C11H14N2O in C2/c by r²SCAN+rVV10 -> N quadrupolar coupling magnitude 3.82 MHz, highest-frequency N NQR line 2.89 MHz
Sc2TiNiCu2Al3 in Amm2 by r²SCAN -> Ti quadrupolar coupling magnitude 4.95 MHz, highest-frequency Ti NQR line 0.980 MHz, nickel electric field gradient (Vzz) 3.06 ×10²¹ V/m², nickel electric field gradient (EFG) asymmetry parameter 0.12, Ni quadrupolar coupling magnitude 12.0 MHz, highest-frequency Ni NQR line 6.00 MHz
TiNbFe2 in P4/mmm by r²SCAN -> Nb quadrupolar coupling magnitude 4.57 MHz, highest-frequency Nb NQR line 0.762 MHz, iron electric field gradient (Vzz) -0.15 ×10²¹ V/m², iron electric field gradient (EFG) asymmetry parameter 0.23
Rb2KOBr in P4/mmm by r²SCAN+rVV10 -> K quadrupolar coupling magnitude 15.5 MHz, highest-frequency K NQR line 7.73 MHz, oxygen electric field gradient (Vzz) 0.47 ×10²¹ V/m², oxygen electric field gradient (EFG) asymmetry parameter 0.00, O quadrupolar coupling magnitude 0.288 MHz, highest-frequency O NQR line 0.086 MHz
KNaCeF6 in P-3 by r²SCAN -> Na quadrupolar coupling magnitude 4.16 MHz, highest-frequency Na NQR line 2.08 MHz, cerium electric field gradient (Vzz) -10.0 ×10²¹ V/m², cerium electric field gradient (EFG) asymmetry parameter 0.00
ordered Ba0.5Ca0.5Zn in Amm2 by r²SCAN -> Ca quadrupolar coupling magnitude 1.59 MHz, highest-frequency Ca NQR line 0.323 MHz
ScZrIn2 in Cmmm by r²SCAN -> Zr quadrupolar coupling magnitude 19.4 MHz, highest-frequency Zr NQR line 5.51 MHz, indium electric field gradient (Vzz) -14.7 ×10²¹ V/m², indium electric field gradient (EFG) asymmetry parameter 0.08, In quadrupolar coupling magnitude 275 MHz, highest-frequency In NQR line 45.8 MHz
Cu2HgI2Cl2 in P2 by r²SCAN+rVV10 -> Cl quadrupolar coupling magnitude 16.2 MHz, highest-frequency Cl NQR line 8.23 MHz
K2NbBr6 in P2_1/c by r²SCAN+rVV10 -> Nb quadrupolar coupling magnitude 89.1 MHz, highest-frequency Nb NQR line 13.6 MHz
ScPdAu in Cmcm by r²SCAN -> Pd quadrupolar coupling magnitude 96.5 MHz, highest-frequency Pd NQR line 27.1 MHz
Y5Ga2Bi2 in Cmce by r²SCAN+rVV10 -> Bi quadrupolar coupling magnitude 54.5 MHz, highest-frequency Bi NQR line 8.89 MHz
HfZrFeSi2 in C2/m by r²SCAN -> Zr quadrupolar coupling magnitude 17.5 MHz, highest-frequency Zr NQR line 4.96 MHz, iron electric field gradient (Vzz) 2.89 ×10²¹ V/m², iron electric field gradient (EFG) asymmetry parameter 0.60
RbCr(SeO4)2 in P-3 by r²SCAN -> Cr quadrupolar coupling magnitude 4.23 MHz, highest-frequency Cr NQR line 2.11 MHz, selenium electric field gradient (Vzz) -7.09 ×10²¹ V/m², selenium electric field gradient (EFG) asymmetry parameter 0.00
SrMg2Al9 in R-3m by r²SCAN -> Mg quadrupolar coupling magnitude 0.248 MHz, highest-frequency Mg NQR line 0.074 MHz
C10H18N8NiO2 in P-1 by r²SCAN+rVV10 -> O quadrupolar coupling magnitude 13.1 MHz, highest-frequency O NQR line 3.66 MHz
Zr6GaBi2 in P-62m by r²SCAN -> Bi quadrupolar coupling magnitude 69.4 MHz, highest-frequency Bi NQR line 11.6 MHz
BaSbF5 in Pbcm by r²SCAN -> Sb quadrupolar coupling magnitude 397 MHz, highest-frequency Sb NQR line 119 MHz
ScZn2Ge in P4/mmm by r²SCAN -> Zn quadrupolar coupling magnitude 8.13 MHz, highest-frequency Zn NQR line 2.17 MHz, germanium electric field gradient (Vzz) 14.5 ×10²¹ V/m², germanium electric field gradient (EFG) asymmetry parameter 0.00, Ge quadrupolar coupling magnitude 68.6 MHz, highest-frequency Ge NQR line 11.4 MHz
NbMn4Fe in F-43m by r²SCAN -> Mn quadrupolar coupling magnitude 18.4 MHz, highest-frequency Mn NQR line 5.26 MHz, iron electric field gradient (Vzz) 2.07 ×10²¹ V/m², iron electric field gradient (EFG) asymmetry parameter 0.00
KCaCrF6 in P-31c by r²SCAN+U -> Ca quadrupolar coupling magnitude 3.20 MHz, highest-frequency Ca NQR line 0.685 MHz, chromium electric field gradient (Vzz) 0.42 ×10²¹ V/m², chromium electric field gradient (EFG) asymmetry parameter 0.00, Cr quadrupolar coupling magnitude 1.54 MHz, highest-frequency Cr NQR line 0.768 MHz
NaLiRuCl6 in P-31c by r²SCAN -> Li quadrupolar coupling magnitude 0.016 MHz, highest-frequency Li NQR line 0.008 MHz, ruthenium electric field gradient (Vzz) 20.8 ×10²¹ V/m², ruthenium electric field gradient (EFG) asymmetry parameter 0.02, Ru quadrupolar coupling magnitude 231 MHz, highest-frequency Ru NQR line 69.3 MHz
CaInP in Pnma by r²SCAN+rVV10 -> In quadrupolar coupling magnitude 191 MHz, highest-frequency In NQR line 30.8 MHz, phosphorus electric field gradient (Vzz) -4.95 ×10²¹ V/m², phosphorus electric field gradient (EFG) asymmetry parameter 0.74
Zr2MoZn in P4/mmm by r²SCAN -> Mo quadrupolar coupling magnitude 4.27 MHz, highest-frequency Mo NQR line 1.28 MHz, zinc electric field gradient (Vzz) -1.68 ×10²¹ V/m², zinc electric field gradient (EFG) asymmetry parameter 0.00, Zn quadrupolar coupling magnitude 4.94 MHz, highest-frequency Zn NQR line 1.48 MHz
BaGe2Te4 in I4/m by r²SCAN+rVV10 -> Ge quadrupolar coupling magnitude 4.37 MHz, highest-frequency Ge NQR line 0.728 MHz, tellurium electric field gradient (Vzz) -41.7 ×10²¹ V/m², tellurium electric field gradient (EFG) asymmetry parameter 0.67
GdHfF7 in P2_1 by r²SCAN -> Hf quadrupolar coupling magnitude 356 MHz, highest-frequency Hf NQR line 70.5 MHz
Sc4RuIr3 in I4/mmm by r²SCAN -> Ru quadrupolar coupling magnitude 7.24 MHz, highest-frequency Ru NQR line 2.17 MHz
V3Cr3As2 in R32 by r²SCAN -> Cr quadrupolar coupling magnitude 4.80 MHz, highest-frequency Cr NQR line 2.41 MHz, arsenic electric field gradient (Vzz) 0.20 ×10²¹ V/m², arsenic electric field gradient (EFG) asymmetry parameter 0.00, As quadrupolar coupling magnitude 1.51 MHz, highest-frequency As NQR line 0.754 MHz
BiInSn2S5 in Cmc2_1 by r²SCAN+rVV10 -> In quadrupolar coupling magnitude 159 MHz, highest-frequency In NQR line 24.4 MHz
Ca2NiPtO6 in P2_1/c by r²SCAN+U -> Ni quadrupolar coupling magnitude 5.80 MHz, highest-frequency Ni NQR line 2.95 MHz
ordered Hf0.5Zr0.5Bi2 in P2/m by r²SCAN+rVV10 -> Zr quadrupolar coupling magnitude 8.44 MHz, highest-frequency Zr NQR line 2.53 MHz
Ba2FeRuO6 in Fm-3m by r²SCAN+U -> O quadrupolar coupling magnitude 5.80 MHz, highest-frequency O NQR line 1.74 MHz
Ca2Pd6Ge in C2/m by r²SCAN -> Ge quadrupolar coupling magnitude 44.7 MHz, highest-frequency Ge NQR line 7.43 MHz